## near-interface oxygen vacancy in the Al2O3/In-terminated InAs(001) stack, at a depth of 0.2 Å in InAs from interface 2 with Al2O3, bottom InAs(001) face with cation termination, site with bonds to 1 Al and 2 In
DFT-HSE06 results
remark: one site in one model; one charge is only metastable; includes a wider rearrangement of the stack; not converged with the cell's size; an unsure charge correction; this method missed its lab check
transition level above valence band of InAs (+2/0): 1.42 eV
transition level below conduction band of InAs (+2/0): -1.18 eV
transition level above valence band of amorphous Al2O3 (+2/0): 3.25 eV
transition level below conduction band of amorphous Al2O3 (+2/0): 2.18 eV